Calculated properties

r²SCAN predicts that the O atom (of those within 4 Å) whose 1s level changes most at an O vacancy holding one H (charge +1) in amorphous In-Ga mixed oxide with a molar In-to-Ga ratio of 1:1 (remark: such values missed their lab check; a learned potential made the glass; some sites aren't minima in HSE06; some sites include a lasting rearrangement of the glass) has a size of the quadrupole coupling C_Q of ¹⁷O (mean over the 4 sites where it's bonded to 2 In and 2 Ga) of 2.61 MHz, a size of the quadrupole coupling C_Q of ¹⁷O (mean over the 3 sites where it's bonded to 3 In and 1 Ga) of 2.58 MHz, a size of the quadrupole coupling C_Q of ¹⁷O (mean over the 4 sites where it's bonded to 4 In) of 2.27 MHz and a size of the quadrupole coupling C_Q of ¹⁷O (mean over the 3 sites where it's bonded to 1 In and 2 Ga) of 4.52 MHz.

HSE06 on r²SCAN geometries predicts that Ga-site Fe at the As core of the vacancy-type Frank partial dislocation in cubic GaAs [F4̄3m, no. 216] (Burgers vector b = 1/3⟨111⟩, dislocation line ∥ ⟨110⟩, stacking fault plane (111), most stable core found, defect spacing along the line 16.0 Å) (remark: the same calculation in r2SCAN missed its lab check in Si; includes the potential of a charged line, which depends on the cell) has a binding energy to the dislocation (positive if they attract, Fermi level 0.26 eV above the valence band) of 0.81 eV and a binding energy to the dislocation (positive if they attract, Fermi level 1.22 eV above the valence band) of 0.62 eV.

HSE06 on r²SCAN+rVV10 geometries predicts that non-polar orthorhombic HfO₂ (space group Pbcn) co-doped with 3.12 cat.% Mg and 3.12 cat.% W (relaxed lattice parameters and positions (zero stress), one Hf₃₀MgWO₆₄ SQS, no configurational averaging) (remark: not checked against measurements) has a calculated band gap (counting any defect levels) of 4.38 eV.

PBE0-D3(BJ)//ωB97X-D3(BJ) gives Mo(CO)(PH₃) + e⁻ → Mo(PH₃)⁻ (loosely bound pieces) + CO, gas phase (remark: not checked against measurements; a ground state's spin is unsure; the neutral has a lower form) a thermochemical threshold energy at 0 K of 1.19 eV.

r²SCAN-D4//ωB97X-D3(BJ) gives SiBr₄ + (CH₃)₂NNH₂ → SiBr₃NHN(CH₃)₂ + HBr (gas-phase protonolysis) a reaction enthalpy at 298 K of 1.7 kJ/mol.

PBEsol gives Cu diffusion along the coincidence interface of Rh(111) with Si-terminated 3C-SiC(111) (commensurate 4:3 interface supercell, rotated 30°, SiC strained 0.7%/0.7%) (remark: the same calculation in r2SCAN missed its lab check; an idealized interface; may depend on the cell's width) a segregation energy from its most stable site in bulk Rh (negative if bound) of -0.20 eV.

RPBE gives a Re adatom on Rh(100) (remark: the same calculation in r2SCAN+rVV10 missed its lab check on barriers; the adatom is metastable, as it's lower once it enters or rearranges the surface) a hopping diffusion barrier in the easiest direction of 1.519 eV and a barrier for exchange with a surface atom of 0.469 eV.

LAK with a full core hole on r²SCAN geometries gives a hydroxyl's O at interstitial H (charge +1) in amorphous In-Ga mixed oxide with a molar In-to-Ga ratio of 3:1 (remark: such values missed their lab check; a learned potential made the glass; some sites aren't minima in HSE06; some sites include a lasting rearrangement of the glass) a shift of the onset of the O K-edge absorption (relative to the same atom without the defect, mean over the 9 sites where it's bonded to 2 In and 1 Ga) of 2.02 eV, a shift of the onset of the O K-edge absorption (relative to the same atom without the defect, mean over the 17 sites where it's bonded to 3 In) of 2.03 eV, a shift of the onset of the O K-edge absorption (relative to the same atom without the defect, mean over the 3 sites where it's bonded to 1 In and 1 Ga) of 2.11 eV, a shift of the centroid of the O K-edge absorption (relative to the same atom without the defect, mean over 33 sites) of 0.98 eV, a shift of the centroid of the O K-edge absorption (relative to the same atom without the defect, lowest of 33 sites) of 0.67 eV and a shift of the centroid of the O K-edge absorption (relative to the same atom without the defect, highest of 33 sites) of 1.55 eV.

HSE06 on r²SCAN+rVV10 geometries predicts that tetragonal Hf₀.₅Zr₀.₅O₂ (P42/nmc) with cation sites 6.25% occupied by La and O sites 1.56% vacant for compensation and 1.56% vacant uncompensated (relaxed lattice parameters and positions (zero stress), one Hf₁₅Zr₁₅La₂O₆₂ SQS, no configurational averaging) (remark: not checked against measurements; the tetragonal cell is distorted, and is tetragonal only on average) has a calculated band gap (counting any defect levels) of 2.06 eV.

PBEsol predicts that the band of the Si-O stretch of O bonded to Hf and Si (one mode per cell) at the reacting site after the step O-H* + Hf(MeCp)2Me(OMe) → O-Hf(MeCp)2(OMe)* + CH4 on Q³ α-cristobalite SiO₂(101) surface (4.9 SiOH nm⁻²) (1.6 nm² per periodic cell) (remark: such values missed their lab check in r2SCAN+rVV10; another conformer than in r2SCAN+rVV10; the product may have lower forms) has a harmonic wavenumber of 1009 cm-1.

HISS gives interstitial O near the interface in model 2 of a-SiO₂ on a-InGaZnO₄ (interface 2, 4.0 Å inside the a-InGaZnO₄, the +1 charge state binding to 2 In and 1 Zn, the -2 state to 2 In and 1 Zn) (remark: one site in one model; shallow levels aren't counted; the defect moves or rebonds away from this site) a stable charge with the Fermi level at the VBM of amorphous InGaZnO4 of 1 e and a stable charge with the Fermi level at the CBM of amorphous InGaZnO4 of -2 e.

binary-encounter-Bethe (BEB) theory on G0W0 levels//ωB97X-D3(BJ) gives gaseous Ge(OH)(OiPr) (name: hydroxo(isopropoxo)germanium) (remark: not checked against measurements) a total electron-impact ionization cross section at 10 eV of 0.0108 Å², a total electron-impact ionization cross section at 12 eV of 0.413 Å², a total electron-impact ionization cross section at 15 eV of 1.90 Å², a total electron-impact ionization cross section at 20 eV of 5.32 Å², a total electron-impact ionization cross section at 30 eV of 10.4 Å² and a total electron-impact ionization cross section at 50 eV of 14.6 Å².

HISS gives near-interfacial H_i defect in an a-Al₂O₃/a-Si₃N₄ stack (amorphous Si₃N₄ layer, 3.8 Å away from interface 2, bonded to 1 nitrogen when the charge is +1 and to 1 silicon when it is -1, Fermi level at the top of the valence band of amorphous Si₃N₄, with respect to H₂ molecules) (remark: one site in one model; not converged with the cell's size; its depth differs with its charge; not checked against measurements) a formation energy (charge -1) of 2.51 eV.

LDA on PBEsol geometries gives randomly placed interstitial O atoms in TiSi2 [Cmcm] (6.1 per 100 lattice sites) (remark: the interstitials may not be on their most stable site) a change in energy per interstitial (if begun instead on the site that a later DFT search found) of -0.11 eV.

HSE06 gives Zn-on-Hf substitutional defect near the amorphous HfO₂/amorphous InGa₃Zn₂O₈ heterointerface (distance to interface 2 = 2.5 Å, in a-HfO₂, O coordination number 6) (remark: one site in one model; a metastable level; the glass itself may hold the carrier; includes a wider rearrangement of the stack; involves a charge at which the stack's own anions bond to each other; not converged with the cell's size; this method missed its lab check) a transition level above valence band of amorphous InGa3Zn2O8 (+1/0) of 0.81 eV, a transition level below conduction band of amorphous InGa3Zn2O8 (+1/0) of 2.05 eV, a transition level above valence band of amorphous HfO2 (+1/0) of 0.73 eV and a transition level below conduction band of amorphous HfO2 (+1/0) of 4.83 eV.

PBEsol gives substitutional Sn on the Rh site at the Σ3 (111)[11̄0] symmetric tilt grain boundary of CsCl-type RhAl (one solute per 0.61 nm² of boundary area) (remark: not checked against measurements; the fracture surfaces are metastable) a Rice-Wang change in the work of separation per solute atom (negative if embrittling) (solute left where the cleavage finds it) of -2.29 eV.